First-principles data

When SiGe:Mn (F-43m, N_Mn = 7.3×10²⁰ cm⁻³, 3.12% of Ge sites) (ordered alloy, neutral dopants in a periodic supercell, undoped r2SCAN lattice parameters, without SOC) is calculated with r2SCAN meta-GGA (remark: not checked against measurements; its carriers are neither clearly free nor bound; the valence band edge is ill-defined), the mean energy of the minority-spin Mn d level in the conduction band (above the valence band edge) is 1.38 eV, the bottom of the minority-spin Mn d level in the conduction band (above the valence band edge) is 0.73 eV, the top of the minority-spin Mn d level in the conduction band (above the valence band edge) is 2.24 eV, the filling of the minority-spin Mn d level in the conduction band is 0.0 % and the share on Mn of the minority-spin Mn d level in the conduction band is 48 %.